Calculated properties

According to r2SCAN+rVV10, As1 O1 Sb1 Sr4 (I4mm, tetragonal) has an electron effective mass m* of 0.29 m₀. At the HSE level, Cd1 H9 K3 Mg2 (P3̄m1, trigonal) shows a calculated band gap of 2.1 eV. According to r2SCAN+rVV10, Br6 Ce1 Se4 (P1̄, triclinic) has a nearest-neighbour Se–Se distance of 2.32 angstrom and a Ce–Br nearest-neighbor distance of 2.74 angstrom. According to r2SCAN+rVV10, Bi2 Ho1 K3 Se6 (C2/m, monoclinic) has a ΔHf of -1.3 eV atom⁻¹. At the r2SCAN shifted to the HSE06 gap level, F6 Mg1 Si1 (P3̄1c, trigonal) shows a refractive index n (λ → ∞) of 1.38, a high-frequency relative permittivity of 1.90, a refractive index n (λ = 589 nm) of 1.38, a birefringence Δn at long wavelengths of 0.001, a birefringence (λ = 589 nm) of 0.001 and an Abbe no. of 160. According to r²SCAN, BaPtAuZn2 (I4mm) has a shear modulus of 17.4 GPa, an elastic modulus (E) of 48.4 GPa, a Poisson's ratio (μ) of 0.39, a density of 10 g/cm3, a bulk modulus of elasticity of 71.2 GPa and a universal anisotropy index A^U of 1.9. At the r²SCAN level, Co1 Fe2 (P3̄m1, trigonal) shows a Fe–Co nearest-neighbor distance of 2.45 angstrom and a nearest-neighbour Fe–Fe distance of 2.45 angstrom. According to r²SCAN, Hf2In3 (P4/m) has a Bader volume averaged over Hf sites of 18.4 Å3 and a Bader volume averaged over In sites of 23.8 Å3.